Calculated properties

formula	system	functional	remark	result
gas-phase reaction Ru(PhEt)(dmbd) → Ru(PhEt) + dmbd	PhEt: ethylbenzene, dmbd: 2,3-dimethylbutadiene	ωB97M-V//PBE0-D3(BJ)	not checked against measurements; unsure, as CCSD(T) disagrees	bond strength as the dissociation enthalpy at T = 298 K 343.9 kJ mol⁻¹; reaction free energy at 298 K and 1 bar 279 kJ mol⁻¹; reaction free energy at 500 K and 1 bar 235 kJ mol⁻¹; reaction free energy at 700 K and 1 bar 191 kJ mol⁻¹
the gas-phase reaction ZrCl3(NEtMe) → ZrCl2(NEtMe) + Cl	-	ωB97M-V//PBE0-D3(BJ)	not checked against measurements	bond strength as the dissociation enthalpy at T = 298 K 488.8 kJ mol⁻¹; reaction free energy at 298 K and 1 bar 450 kJ mol⁻¹; reaction free energy at 500 K and 1 bar 422 kJ mol⁻¹; reaction free energy at 700 K and 1 bar 394 kJ mol⁻¹
gas-phase reaction BiMe2(tBu) → BiMe2 + tBu	-	CCSD(T)//PBE0-D3(BJ)	not checked against measurements	bond strength as the dissociation enthalpy at T = 298 K 192.7 kJ mol⁻¹
the gas-phase reaction MnCp(C2Me2)(CO)2 → MnCp(C2Me2)(CO) + CO	C2Me2: 2-butyne	CCSD(T)//PBE0-D3(BJ)	a ground state's spin is unsure	bond strength as the dissociation enthalpy at T = 298 K 141.3 kJ mol⁻¹
the gas-phase reaction Mo(C2Me2)(CO)5 → Mo(C2Me2)(CO)4 + CO	C2Me2: 2-butyne	ωB97M(2)//PBE0-D3(BJ)	this method missed its lab check	bond strength as the dissociation enthalpy at T = 298 K 97.1 kJ mol⁻¹
gas-phase reaction YCp2(OSiMe3) → YCp2 + OSiMe3	-	r2SCAN-D4//PBE0-D3(BJ)	not checked against measurements	bond strength as the dissociation enthalpy at T = 298 K 537.1 kJ mol⁻¹
gas-phase reaction Ge(NH2)2(NMe2)2 → Ge(NH2)(NMe2)2 + NH2	-	PBE0-D3(BJ)	not checked against measurements	bond strength as the dissociation enthalpy at T = 298 K 345.0 kJ mol⁻¹; reaction entropy at 298 K and 1 bar 175 J/(mol K)
gas-phase reaction ScCl3(NH3) → ScCl3 + NH3	-	ωB97M-V//PBE0-D3(BJ)	not checked against measurements	bond strength as the dissociation enthalpy at T = 298 K 152.0 kJ mol⁻¹; reaction free energy at 298 K and 1 bar 113 kJ mol⁻¹; reaction free energy at 500 K and 1 bar 85 kJ mol⁻¹; reaction free energy at 700 K and 1 bar 58 kJ mol⁻¹
gas-phase reaction Zr(SiMe3)Cl3 → ZrCl3 + SiMe3	-	ωB97M-V//PBE0-D3(BJ)	not checked against measurements	bond strength as the dissociation enthalpy at T = 298 K 233.2 kJ mol⁻¹; reaction free energy at 298 K and 1 bar 181 kJ mol⁻¹; reaction free energy at 500 K and 1 bar 144 kJ mol⁻¹; reaction free energy at 700 K and 1 bar 106 kJ mol⁻¹
gas-phase reaction ZnMe2(NHMe2) → ZnMe2 + HNMe2	-	r2SCAN-D4//PBE0-D3(BJ)	not checked against measurements	bond strength as the dissociation enthalpy at T = 298 K 39.9 kJ mol⁻¹
the gas-phase reaction Y(NH2)3 → Y(NH2)2 + NH2	-	CCSD(T)//PBE0-D3(BJ)	not checked against measurements	bond strength as the dissociation enthalpy at T = 298 K 405.6 kJ mol⁻¹
gas-phase reaction SiMe3(NC4H8) → SiMe2(NC4H8) + Me	NC4H8: pyrrolidino	PBE0-D3(BJ)	-	bond strength as the dissociation enthalpy at T = 298 K 364.4 kJ mol⁻¹; reaction entropy at 298 K and 1 bar 164 J/(mol K)
gas-phase reaction SnMe3I → SnMe3 + I	-	r2SCAN-D4//PBE0-D3(BJ)	-	bond strength as the dissociation enthalpy at T = 298 K 287.9 kJ mol⁻¹
the gas-phase reaction La(allyl)3 → La(allyl)2 + allyl	-	PBE0-D3(BJ)	not checked against measurements	bond strength as the dissociation enthalpy at T = 298 K 279.6 kJ mol⁻¹; reaction entropy at 298 K and 1 bar 182 J/(mol K)
gas-phase reaction Fe(dmae)3 → Fe(dmae)2 + dmae	dmae: 2-dimethylaminoethoxo	ωB97M(2)//PBE0-D3(BJ)	not checked against measurements; a ground state's spin is unsure	bond strength as the dissociation enthalpy at T = 298 K 264.5 kJ mol⁻¹
gas-phase reaction Pt(MeCp)Me3 → Pt(MeCp)Me2 + Me	-	ωB97M(2)//PBE0-D3(BJ)	not checked against measurements	bond strength as the dissociation enthalpy at T = 298 K 231.6 kJ mol⁻¹
gas-phase reaction Zr(nPr)(OMe)3 → Zr(OMe)3 + nPr	-	ωB97M-V//PBE0-D3(BJ)	not checked against measurements	bond strength as the dissociation enthalpy at T = 298 K 279.0 kJ mol⁻¹; reaction free energy at 298 K and 1 bar 221 kJ mol⁻¹; reaction free energy at 500 K and 1 bar 180 kJ mol⁻¹; reaction free energy at 700 K and 1 bar 138 kJ mol⁻¹
the gas-phase reaction Cu(NEtMe) → Cu + NEtMe	-	ωB97M(2)//PBE0-D3(BJ)	not checked against measurements	bond strength as the dissociation enthalpy at T = 298 K 204.2 kJ mol⁻¹
gas-phase reaction PbCl → Pb + Cl	-	r2SCAN-D4//PBE0-D3(BJ)	spin-orbit coupling is treated only roughly	bond strength as the dissociation enthalpy at T = 298 K 316.1 kJ mol⁻¹
gas-phase reaction TiCl3(NHEt) → TiCl3 + NHEt	-	CCSD(T)//PBE0-D3(BJ)	not checked against measurements	bond strength as the dissociation enthalpy at T = 298 K 333.3 kJ mol⁻¹
gas-phase reaction AsMe2(SH) → AsMe2 + SH	-	ωB97M(2)//PBE0-D3(BJ)	not checked against measurements	bond strength as the dissociation enthalpy at T = 298 K 275.2 kJ mol⁻¹
gas-phase reaction SeCl(NHtBu) → SeCl + NHtBu	-	PBE0-D3(BJ)	not checked against measurements	bond strength as the dissociation enthalpy at T = 298 K 247.7 kJ mol⁻¹; reaction entropy at 298 K and 1 bar 168 J/(mol K)
gas-phase reaction ZnI → Zn + I	-	ωB97M-V//PBE0-D3(BJ)	-	bond strength as the dissociation enthalpy at T = 298 K 93.3 kJ mol⁻¹; reaction free energy at 298 K and 1 bar 70 kJ mol⁻¹; reaction free energy at 500 K and 1 bar 54 kJ mol⁻¹; reaction free energy at 700 K and 1 bar 38 kJ mol⁻¹
gas-phase reaction MnCp(CO)2(NCMe) → MnCp(CO)(NCMe) + CO	NCMe: acetonitrile	PBE0-D3(BJ)	this method missed its lab check	bond strength as the dissociation enthalpy at T = 298 K 158.9 kJ mol⁻¹; reaction entropy at 298 K and 1 bar 186 J/(mol K)